Computed values

LDA (VWN) run on Zr5Ni4Al (P4/m) finished: DOS near E_F (about ±0.2 eV) = 0.720 states/eV per atom
SOGGA run on HfN (P-62m) finished: DOS near E_F (about ±0.2 eV) = 0.596 states/eV per atom